{"compound": "CaMgSe2", "space_group": "R-3m", "system": "Mg vacancy", "method": "r2SCAN with HSE06 band edges", "N_unpaired (q = -1)": 1, "N_unpaired (q = -2)": 0.00}
{"compound": "intermetallic Ba₆Pd₂Ag", "space_group": "#162", "system": "(0001) face, half a plane of Ag termination above 3 Ba", "method": "DFT (r2SCAN)", "work function Φ [eV]": 2.71}
{"compound": "Sr₂Mn₃As₂O₂", "space_group": "#139", "method": "DFT (r2SCAN)", "total magnetic moment per atom [Bohr magnetons per atom]": 0.00}
{"compound": "intermetallic Ba₂Mg₃In₅", "space_group": "#115", "system": "(112) face, 2 In termination above Ba₂Mg₃In", "method": "DFT (r2SCAN)", "surface energy σ [J m-2]": 0.68}
{"compound": "ottemannite Sn2S3", "space_group": "Pnma", "system": "Br on S's site, site 4c at 0.28 0.25 0.71", "method": "r2SCAN+rVV10 with HSE06 band edges", "N_unpaired (q = +1)": 0.00, "N_unpaired (q = 0)": 1, "N_unpaired (q = -1)": 0.00}
{"compound": "La₃AgSiSe₇", "space_group": "#173", "system": "lanthanum on the silver site (La_Ag)", "method": "r2SCAN with HSE06 band edges", "remark": "further charges may be stable", "N_unpaired (q = +2)": 0.00, "N_unpaired (q = +1)": 1}
{"compound": "Sr₃Zr₂O₇ (strontium zirconium oxide)", "space_group": "#139", "system": "(100) face, Sr₃Zr₂O₇ termination above Sr₃Zr₂O₇, from the bulk band edges", "method": "hybrid DFT (HSE06)", "IP [eV]": 5.21}
{"compound": "Ba₂Ge (barium germanide)", "space_group": "#62", "system": "cobalt substitutional on barium (Co_Ba), Wyckoff 4c, x = 0.02, y = 0.25, z = 0.17", "method": "r2SCAN with HSE06 band edges", "remark": "further charges may be stable", "N_unpaired (q = -1)": 2}
{"compound": "rock-salt yttrium arsenide", "system": "(110) face, half a plane of YAs termination above YAs", "method": "DFT (r2SCAN)", "direction-averaged surface stress (tensile positive) [N/m]": 0.6}
{"compound": "scheelite lanthanum niobate", "system": "neutral vacant oxygen site (Va_O), O-rich", "method": "DFT (r2SCAN)", "defect formation energy [eV]": 6.29}
{"compound": "Na3As", "space_group": "P63/mmc", "system": "Na vacancy, site 4f at 1/3 2/3 0.58", "method": "hybrid DFT (HSE06)", "remark": "further charges may be stable", "acceptor ionization energy (0/-) [eV]": 0.12, "E_CBM - E(0/-) [eV]": 0.62}
{"compound": "ferroelectric orthorhombic hafnia", "system": "tantalum–strontium complex (Ta_Hf–Sr_Hf)", "method": "hybrid DFT (HSE06)", "remark": "the host may rearrange around Sr_Hf–Ta_Hf(+2); the host may rearrange around Sr_Hf(+1)", "pairing energy for Sr_Hf• + Ta_Hf• → (Sr_Hf-Ta_Hf)•• (> 0 is attractive) [eV]": 0.13}